Computed values

## thermal ALD of tungsten films on W(110) from W(C6H6)2, with N2H4 as the second reactant, doses: 10 Pa for 2 s then 100 Pa for 10 s, with 5 s purges
a mean-field microkinetic model on rev-vdW-DF2 (worse than guessing on published processes) results
remark: this model missed its lab check; the model has no sink for the precursor's carbon, so any that stays limits growth; saturation is unsure, as dense layers rebuild the surface; no growth of W, with solid WC favoured; that may be false, as this functional puts deposition too far uphill
net W loading per cycle at T = 300 °C: 0.00 atoms/nm²
net W loading per cycle at T = 400 °C: 0.017 atoms/nm²